Computed values

Task: estimate the r2SCAN+D3(BJ) result for cubic germanium tetrabromide in P4̄3m (+3% biaxial strain in the (001) plane) (remark: doubtful).
Answer: conduction-band effective mass 0.62 m₀

Task: estimate the GW (G0W0@PBE) result for calcite-type gallium borate.
Answer: computed minimum direct band gap 6.039 eV

Task: estimate the CHGNet 0.3.0 (machine-learned potential) result for rhombohedral Mg₂CdZn₅Se₈ in R3m (-1% biaxial strain in the (0001) plane).
Answer: energy relative to the unstrained structure 0.935 meV per atom and mean biaxial stress (tension positive) -0.583 GPa

Task: estimate the MS2 result for HfTaTi2Si4 in Pmmm (remark: doubtful: it includes the strain energy of another functional's geometry).
Answer: ΔHf -0.35 eV per atom

Task: estimate the MACE-MPA-0 (machine-learned potential) result for rhombohedral Gd₂GaAlO₆ in R3̄.
Answer: ΔHf -3.09 eV per atom

Q: What does PET-MAD-S 1.6 (machine-learned potential) give for trigonal In₂Ga₃AlN₆ in P3m1 (-0.8% biaxial strain in the (11-20) plane)?
A: The energy relative to the unstrained structure is 1.696 meV per atom and the mean biaxial stress (tension positive) is -2.703 GPa.

Task: estimate the DFT (r2SCAN) result for monoclinic Ta₅TiC₆ in C2/m (+1.5% biaxial strain in the (001) plane).
Answer: electronic density of states near the Fermi level (within about 0.4 eV) 0.309 states/eV per atom, energy relative to the unstrained structure 9.656 meV per atom and mean biaxial stress (tension positive) 9.371 GPa

Task: estimate the PW91 result for PbNbO3 in Pm-3m.
Answer: electronic density of states near the Fermi level (within about 0.2 eV) 0.408 states/eV per atom

Task: estimate the MACE-MPA-0+D3(BJ) (machine-learned potential) result for MoSSe in P-6m2 (-1.5% uniaxial strain along [11-20], other dimensions held).
Answer: energy relative to the unstrained structure 3.277 meV per atom and uniaxial stress σ (positive in tension) -3.782 GPa

Task: estimate the MACE-MPA-0 (machine-learned potential) result for Ga3Al5N8 in Cm (-1.5% biaxial strain in the (001) plane).
Answer: energy relative to the unstrained structure 5.561 meV per atom and mean biaxial stress (tension positive) -5.430 GPa

Task: estimate the PET-OMat-S (machine-learned potential) result for trigonal CdCo₂O₃ in P3m1 (remark: not the ground state).
Answer: single-crystal elastic constant C44 16.97 GPa, Poisson's ratio νH in the Hill approximation 0.399, longitudinal acoustic velocity (polycrystalline average) 5.077 km s⁻¹, shear sound speed (polycrystalline) 2.079 km s⁻¹ and Debye temperature (elastic) 292.7 K

Task: estimate the vdW-DF-cx result for orthorhombic LiCr₃O₈ in Pnnm (+2% uniaxial strain along [001]) (remark: not the ground state).
Answer: maximum atom-resolved spin moment 2.564 μB